Computed values

Q: What does r2SCAN+rVV10 give for BaMnSnSe4 [Fdd2]?
A: The 11 component of the elastic stiffness tensor in Voigt notation is 57.0 GPa, the 12 component of the elastic stiffness tensor in Voigt notation is 20.4 GPa, the 13 component of the elastic stiffness tensor in Voigt notation is 19.9 GPa, the 22 component of the elastic stiffness tensor in Voigt notation is 43.9 GPa, the 23 component of the elastic stiffness tensor in Voigt notation is 23.9 GPa and the 33 component of the elastic stiffness tensor in Voigt notation is 63.4 GPa.